Calculated properties

MnGeS3 [P21/c]
functional: r²SCAN+rVV10
layer thickness between outermost atomic planes: 7.94 Å
center-to-center distance between adjacent layers in the bulk: 8.55 Å
shortest interlayer contact: 3.58 Å

rhombohedral Sr2NiP [R3m, rhombohedral]
functional: r²SCAN+rVV10
layer thickness between outermost atomic planes: 3.92 Å
lattice strain on going from bulk to free-standing monolayer: 0.9 %
center-to-center distance between adjacent layers in the bulk: 7.98 Å
shortest interlayer contact: 4.56 Å

orthorhombic Co2Se [Cmcm, orthorhombic]
functional: r²SCAN+rVV10
layer thickness between outermost atomic planes: 4.77 Å
center-to-center distance between adjacent layers in the bulk: 7.32 Å
shortest interlayer contact: 3.63 Å

rhombohedral LiSrSeCl [R-3m, rhombohedral]
functional: r²SCAN+rVV10
layer thickness between outermost atomic planes: 9.97 Å
lattice strain on going from bulk to free-standing monolayer: -1.6 %
center-to-center distance between adjacent layers in the bulk: 12.08 Å
shortest interlayer contact: 3.48 Å

BN [P-6m2]
functional: r²SCAN+rVV10
layer thickness between outermost atomic planes: 0 Å
lattice strain on going from bulk to free-standing monolayer: 0.0 %
center-to-center distance between adjacent layers in the bulk: 3.25 Å
shortest interlayer contact: 3.25 Å

tetragonal BaLaGa [P4/nmm, tetragonal]
functional: r²SCAN+rVV10
layer thickness between outermost atomic planes: 9.24 Å
center-to-center distance between adjacent layers in the bulk: 13.24 Å
shortest interlayer contact: 4.86 Å

orthorhombic PdSe2 [Pbca, orthorhombic]
functional: r²SCAN+rVV10
layer thickness between outermost atomic planes: 1.52 Å
center-to-center distance between adjacent layers in the bulk: 3.85 Å
shortest interlayer contact: 3.27 Å

SbPS [P1]
functional: r²SCAN+rVV10
layer thickness between outermost atomic planes: 2.70 Å
center-to-center distance between adjacent layers in the bulk: 5.19 Å
shortest interlayer contact: 3.39 Å

monoclinic NaYBr4 [P2/m, monoclinic]
functional: r²SCAN+rVV10
layer thickness between outermost atomic planes: 3.21 Å
center-to-center distance between adjacent layers in the bulk: 6.26 Å
shortest interlayer contact: 3.85 Å

rhombohedral RaGa2I6 [R3, rhombohedral]
functional: r²SCAN+rVV10
layer thickness between outermost atomic planes: 4.40 Å
lattice strain on going from bulk to free-standing monolayer: 0.0 %
center-to-center distance between adjacent layers in the bulk: 7.83 Å
shortest interlayer contact: 4.21 Å

orthorhombic Ta2NiSe5 [Cmcm, orthorhombic]
functional: r²SCAN+rVV10
layer thickness between outermost atomic planes: 4.32 Å
lattice strain on going from bulk to free-standing monolayer: 0.0 %
center-to-center distance between adjacent layers in the bulk: 6.47 Å
shortest interlayer contact: 3.73 Å

monoclinic Ga2AlTe3 [C2/m, monoclinic]
functional: r²SCAN+rVV10
layer thickness between outermost atomic planes: 5.40 Å
center-to-center distance between adjacent layers in the bulk: 7.55 Å
shortest interlayer contact: 4.01 Å